{"compound": "Pca21 HfO2(110) on F-43m CdS(110)", "method": "r²SCAN+rVV10", "work of separation [J/m²]": 0.952, "shortest distance across [Å]": 2.17, "interface dipole [eV]": -0.927}
{"compound": "film of Fm-3m CdF2(111) on Pc Ag2ZnSiS4(010)", "method": "r²SCAN+rVV10", "work of separation [J/m²]": 0.675, "shortest distance across [Å]": 1.98, "interface dipole [eV]": -0.0480}
{"compound": "film of Fm-3m ScB12(100) on Cmc21 K2Se3(010)", "method": "r²SCAN+rVV10", "remark": "this method failed a lab check: work of separation", "work of separation [J/m²]": 1.48}
{"compound": "film of Pnma NiSi(001) on Pm-3n Nb3Pt(100)", "method": "r²SCAN+rVV10", "work of separation [J/m²]": 4.67, "shortest distance across [Å]": 2.37, "contact potential [eV]": 0.0661}
{"compound": "film of Pnma Cr3C(010) on Fd-3m Ge(111)", "method": "r²SCAN+rVV10", "remark": "this method failed a lab check: work of separation", "work of separation [J/m²]": 4.01}
{"compound": "film of C2/m Lu2Si2O7(110) on Pm-3m PbTiO3(100)", "method": "r²SCAN+rVV10", "work of separation [J/m²]": 1.45, "shortest distance across [Å]": 2.02, "interface dipole [eV]": 0.374}
{"compound": "Fm-3m SrS(100) on Fm-3m PbTe(100)", "method": "r²SCAN+rVV10", "work of separation [J/m²]": 0.406, "shortest distance across [Å]": 2.96, "interface dipole [eV]": -0.570}
{"compound": "film of Pmn21 AgCu2PS4(010) on P3121 Te(10-10)", "method": "r²SCAN+rVV10", "work of separation [J/m²]": 0.337, "shortest distance across [Å]": 2.56, "interface dipole [eV]": 0.488}
{"compound": "film of Cmcm TaB(010) on F-43m BeTe(110)", "method": "r²SCAN+rVV10", "remark": "this method failed a lab check: work of separation", "work of separation [J/m²]": 2.53}
{"compound": "film of P-6m2 ZrTe(10-10) on Fm-3m MgO(100)", "method": "r²SCAN+rVV10", "remark": "this method failed a lab check: work of separation", "work of separation [J/m²]": 0.341}
{"compound": "film of Pm-3m ScAl3(100) on Fm-3m MgO(100)", "method": "r²SCAN+rVV10", "remark": "this method failed a lab check: work of separation", "work of separation [J/m²]": 1.05}
{"compound": "Os(0001) on Ta2C(01−12) (anti-CdI2 structure)", "method": "r²SCAN+rVV10", "work of separation [J/m²]": 4.33, "work of adhesion (at most twice the metal's surface energy) [J/m²]": 4.33, "contact angle [degrees]": 79.1, "spacing [Å]": 2.02}
{"compound": "film of Pbam Y4C5(010) on F-43m ZnS(110)", "method": "r²SCAN+rVV10", "remark": "this method failed a lab check: work of separation", "work of separation [J/m²]": 1.72}
{"compound": "film of Fm-3m BaO(100) on Im-3 IrP3(100)", "method": "r²SCAN+rVV10", "work of separation [J/m²]": 1.23, "shortest distance across [Å]": 1.59, "interface dipole [eV]": -2.90}
{"compound": "film of Pm-3m KMgF3(100) on P42/mnm MgF2(110)", "method": "r²SCAN+rVV10", "work of separation [J/m²]": 0.806, "shortest distance across [Å]": 1.91, "interface dipole [eV]": -2.14}
{"compound": "film of R-3 MgTiO3(0001) on R-3c Ga2O3(0001)", "method": "r²SCAN+rVV10", "work of separation [J/m²]": 2.81, "shortest distance across [Å]": 2.07, "interface dipole [eV]": -2.11}